compound; case; theory; remark; molecular adsorption energy (negative if bound) [eV]
amorphous SiO2 with 4.1 OH/nm²; "tris(acetylacetonato)ruthenium adsorbed on a full inhibitor layer of acetic acid (bound by AcOH + OH* → C2H3O2* + H2O; 3.4 per nm²), 1.45 nm² of surface per supercell"; r2SCAN+rVV10; "not checked against measurements; crowded by its periodic images; one patch of a glass that a learned potential made; the slab has a lower form"; -1.28